{"formula": "InAl4P2As3", "sg": "I-4m2, #119", "xc": "DFT (LDA)", "single-crystal elastic constant C33 [GPa]": 112.2, "single-crystal elastic constant C44 [GPa]": 52.50, "Poisson's ratio ν_H in the Hill approximation": 0.273, "Vickers hardness (empirical model) [GPa]": 6.207, "aggregate compressional wave velocity V_P [km s⁻¹]": 5.886, "transverse elastic wave velocity in the polycrystal [km s⁻¹]": 3.292}
{"formula": "Cd5MgSe4Te2", "sg": "P3m1, #156", "xc": "DFT-PBEsol", "single-crystal elastic constant C33 [GPa]": 73.63, "single-crystal elastic constant C44 [GPa]": 12.43, "Poisson's ratio ν_H in the Hill approximation": 0.362, "aggregate compressional wave velocity V_P [km s⁻¹]": 3.502, "transverse elastic wave velocity in the polycrystal [km s⁻¹]": 1.629, "Debye characteristic temperature from elastic data [K]": 176.1}
{"formula": "SbBr3", "sg": "P-31m", "xc": "rVV10", "single-crystal elastic constant C33 [GPa]": 21.66, "single-crystal elastic constant C44 [GPa]": 5.20, "Poisson's ratio ν_H in the Hill approximation": 0.296}
{"formula": "Hf3C2N", "sg": "P-3m1", "xc": "DFT-PBEsol", "single-crystal elastic constant C33 [GPa]": 503.9, "single-crystal elastic constant C44 [GPa]": 209.0, "Poisson's ratio ν_H in the Hill approximation": 0.192, "aggregate compressional wave velocity V_P [km s⁻¹]": 6.305, "transverse elastic wave velocity in the polycrystal [km s⁻¹]": 3.895, "Debye characteristic temperature from elastic data [K]": 558.8}
{"formula": "HfZrAsP", "sg": "P-6m2", "xc": "hybrid DFT (HSE06)", "single-crystal elastic constant C33 [GPa]": 255.7, "single-crystal elastic constant C44 [GPa]": 133.3, "Poisson's ratio ν_H in the Hill approximation": 0.255, "aggregate compressional wave velocity V_P [km s⁻¹]": 5.555, "transverse elastic wave velocity in the polycrystal [km s⁻¹]": 3.186, "Debye characteristic temperature from elastic data [K]": 395.5}
{"formula": "Cr2GaC MAX phase", "xc": "hybrid DFT (HSE06)", "single-crystal elastic constant C33 [GPa]": 394.8, "single-crystal elastic constant C44 [GPa]": 175.0, "Poisson's ratio ν_H in the Hill approximation": 0.218, "aggregate compressional wave velocity V_P [km s⁻¹]": 7.769, "transverse elastic wave velocity in the polycrystal [km s⁻¹]": 4.664, "Debye characteristic temperature from elastic data [K]": 697.8}
{"formula": "RuNi3Al4", "sg": "P4/mmm, #123", "xc": "DFT (r2SCAN)", "single-crystal elastic constant C33 [GPa]": 255.1, "single-crystal elastic constant C44 [GPa]": 133.8, "Poisson's ratio ν_H in the Hill approximation": 0.294, "aggregate compressional wave velocity V_P [km s⁻¹]": 6.830, "transverse elastic wave velocity in the polycrystal [km s⁻¹]": 3.689, "Debye characteristic temperature from elastic data [K]": 533.4}
{"formula": "MgZrAu", "sg": "P-62m", "xc": "DFT-PBEsol", "single-crystal elastic constant C33 [GPa]": 112.5, "single-crystal elastic constant C44 [GPa]": 68.14, "Poisson's ratio ν_H in the Hill approximation": 0.366, "aggregate compressional wave velocity V_P [km s⁻¹]": 4.174, "transverse elastic wave velocity in the polycrystal [km s⁻¹]": 1.917, "Debye characteristic temperature from elastic data [K]": 239.1}
{"formula": "VPt5Ag2", "sg": "I4/mmm", "xc": "DFT-PBEsol", "single-crystal elastic constant C33 [GPa]": 282.0, "single-crystal elastic constant C44 [GPa]": 81.72, "Poisson's ratio ν_H in the Hill approximation": 0.339, "aggregate compressional wave velocity V_P [km s⁻¹]": 4.379, "transverse elastic wave velocity in the polycrystal [km s⁻¹]": 2.160, "Debye characteristic temperature from elastic data [K]": 292.2}
{"formula": "Ba3CaS4", "sg": "P4/mmm, #123", "xc": "hybrid DFT (HSE06)", "single-crystal elastic constant C33 [GPa]": 100.8, "single-crystal elastic constant C44 [GPa]": 21.35, "Poisson's ratio ν_H in the Hill approximation": 0.251, "aggregate compressional wave velocity V_P [km s⁻¹]": 4.602, "transverse elastic wave velocity in the polycrystal [km s⁻¹]": 2.654, "Debye characteristic temperature from elastic data [K]": 280.1}
{"formula": "Cu3Se2", "sg": "R32, #155", "case": "on the lattice of Pd3Se2", "xc": "DFT (r2SCAN)", "single-crystal elastic constant C33 [GPa]": 39.10, "single-crystal elastic constant C44 [GPa]": 7.57, "Poisson's ratio ν_H in the Hill approximation": 0.392, "aggregate compressional wave velocity V_P [km s⁻¹]": 2.890, "transverse elastic wave velocity in the polycrystal [km s⁻¹]": 1.219, "Debye characteristic temperature from elastic data [K]": 154.0}
{"formula": "Ba4Pd4Li3AgZn4", "sg": "R3m, #160", "xc": "DFT (r2SCAN)", "single-crystal elastic constant C33 [GPa]": 54.70, "single-crystal elastic constant C44 [GPa]": 10.61, "Poisson's ratio ν_H in the Hill approximation": 0.336, "aggregate compressional wave velocity V_P [km s⁻¹]": 3.261, "transverse elastic wave velocity in the polycrystal [km s⁻¹]": 1.619, "Debye characteristic temperature from elastic data [K]": 186.1}
{"formula": "V2W4C3N3", "sg": "P3m1, #156", "xc": "DFT-PBEsol", "single-crystal elastic constant C33 [GPa]": 853.1, "single-crystal elastic constant C44 [GPa]": 231.1, "Poisson's ratio ν_H in the Hill approximation": 0.227, "aggregate compressional wave velocity V_P [km s⁻¹]": 7.371, "transverse elastic wave velocity in the polycrystal [km s⁻¹]": 4.378, "Debye characteristic temperature from elastic data [K]": 676.4}
{"formula": "Ti2Co3Al", "sg": "R-3m, #166", "xc": "BEEF-vdW", "single-crystal elastic constant C33 [GPa]": 304.6, "single-crystal elastic constant C44 [GPa]": 71.28, "Poisson's ratio ν_H in the Hill approximation": 0.279, "aggregate compressional wave velocity V_P [km s⁻¹]": 6.797, "transverse elastic wave velocity in the polycrystal [km s⁻¹]": 3.766, "Debye characteristic temperature from elastic data [K]": 532.2}
{"formula": "BaWO4", "sg": "I41/amd", "xc": "vdW-DF2", "single-crystal elastic constant C33 [GPa]": 121.1, "single-crystal elastic constant C44 [GPa]": 15.63, "Poisson's ratio ν_H in the Hill approximation": 0.385, "aggregate compressional wave velocity V_P [km s⁻¹]": 3.710, "transverse elastic wave velocity in the polycrystal [km s⁻¹]": 1.604, "Debye characteristic temperature from elastic data [K]": 197.4}
{"formula": "Y2ScInN", "sg": "P4/mmm, #123", "xc": "AM05", "single-crystal elastic constant C33 [GPa]": 188.9, "single-crystal elastic constant C44 [GPa]": 79.69, "Poisson's ratio ν_H in the Hill approximation": 0.200, "aggregate compressional wave velocity V_P [km s⁻¹]": 5.843, "transverse elastic wave velocity in the polycrystal [km s⁻¹]": 3.580, "Debye characteristic temperature from elastic data [K]": 431.1}
{"formula": "SrTaNiAs2", "sg": "I-4m2, #119", "xc": "DFT (r2SCAN)", "single-crystal elastic constant C33 [GPa]": 103.8, "single-crystal elastic constant C44 [GPa]": 17.98, "Poisson's ratio ν_H in the Hill approximation": 0.346, "aggregate compressional wave velocity V_P [km s⁻¹]": 3.875, "transverse elastic wave velocity in the polycrystal [km s⁻¹]": 1.878, "Debye characteristic temperature from elastic data [K]": 228.8}
{"formula": "CaAuAg3", "sg": "I4mm, #107", "case": "on the lattice of CaAuCd3", "xc": "DFT (r2SCAN)", "single-crystal elastic constant C33 [GPa]": 66.74, "single-crystal elastic constant C44 [GPa]": 13.47, "Poisson's ratio ν_H in the Hill approximation": 0.342, "aggregate compressional wave velocity V_P [km s⁻¹]": 2.636, "transverse elastic wave velocity in the polycrystal [km s⁻¹]": 1.291, "Debye characteristic temperature from elastic data [K]": 149.8}
{"formula": "Ti2Fe2Rh2AlGa", "sg": "P-4m2, #115", "xc": "DFT-PBEsol", "single-crystal elastic constant C33 [GPa]": 371.7, "single-crystal elastic constant C44 [GPa]": 119.5, "Poisson's ratio ν_H in the Hill approximation": 0.270, "aggregate compressional wave velocity V_P [km s⁻¹]": 6.731, "transverse elastic wave velocity in the polycrystal [km s⁻¹]": 3.777, "Debye characteristic temperature from elastic data [K]": 534.9}
{"formula": "Na2SnMoN4", "sg": "I-4", "xc": "DFT-PBEsol", "single-crystal elastic constant C33 [GPa]": 86.03, "single-crystal elastic constant C44 [GPa]": 45.15, "Poisson's ratio ν_H in the Hill approximation": 0.297, "aggregate compressional wave velocity V_P [km s⁻¹]": 5.151, "transverse elastic wave velocity in the polycrystal [km s⁻¹]": 2.767, "Debye characteristic temperature from elastic data [K]": 369.4}
{"formula": "Cu7Pb", "sg": "I4/mmm, #139", "xc": "DFT (r2SCAN)", "single-crystal elastic constant C33 [GPa]": 133.0, "single-crystal elastic constant C44 [GPa]": 49.56, "Poisson's ratio ν_H in the Hill approximation": 0.397, "aggregate compressional wave velocity V_P [km s⁻¹]": 3.998, "transverse elastic wave velocity in the polycrystal [km s⁻¹]": 1.652, "Debye characteristic temperature from elastic data [K]": 235.3}
{"formula": "P2Se3", "sg": "P-3m1, #164", "xc": "r2SCAN+D3(BJ)", "single-crystal elastic constant C33 [GPa]": 48.97, "single-crystal elastic constant C44 [GPa]": 9.77, "Poisson's ratio ν_H in the Hill approximation": 0.265}
{"formula": "TaSnSe2", "sg": "P63/mmc, #194", "xc": "DFT (r2SCAN)", "single-crystal elastic constant C33 [GPa]": 167.1, "single-crystal elastic constant C44 [GPa]": 9.85, "Poisson's ratio ν_H in the Hill approximation": 0.312}
{"formula": "Pt2ZnIn2", "sg": "P-3m1, #164", "case": "at 8 GPa", "xc": "DFT-PBEsol", "single-crystal elastic constant C33 [GPa]": 305.9, "single-crystal elastic constant C44 [GPa]": 67.74, "Poisson's ratio ν_H in the Hill approximation": 0.361, "aggregate compressional wave velocity V_P [km s⁻¹]": 4.371, "transverse elastic wave velocity in the polycrystal [km s⁻¹]": 2.039, "Debye characteristic temperature from elastic data [K]": 264.0}